Formula	Case	Functional	Remark	Quadrupole coupling C_Q of ⁶⁷Zn [MHz]	Field-gradient asymmetry η
InGaZnO4 (amorphous, quench rate = 3 K/ps)	Zn atom (bonded to 5 O; 3.27 Å from the defect) at an O vacancy (charge 0; the missing O was bonded to 1 In, 1 Ga and 1 Zn; nearest metals In at 1.7 Å, Zn at 2.0 Å, Ga at 2.1 Å, Zn at 2.8 Å and Ga at 3.1 Å)	DFT (r2SCAN)	such values missed their lab check; a learned potential made the glass; it may ionize in a larger cell; the sign means little, as η is near 1	23.7	0.97